Zr2Ta2C3 (R-3m), spin-orbit: if heavy; the Boltzmann equation for a metal (on r²SCAN's electron-phonon coupling, with PBEsol's spin-orbit correction); r2SCAN electron-phonon resistivity at 300 K, SOC-corrected where applicable 21.69 μΩ-cm; e-ph-limited resistivity at 300 K, minimised over current direction 21.18 μΩ-cm; maximum-to-minimum directional resistivity ratio 1.08; electronic mean free path ℓ at T = 300 K from r²SCAN, with any spin–orbit coupling correction included 10.5 nm; τ_Drude (300 K, r2SCAN, SOC-corrected where applicable) 16.4 fs; 300 K resistivity of 8-nm-wide square nanowires from r2SCAN, corrected for spin-orbit interaction where applicable 45.9 μΩ-cm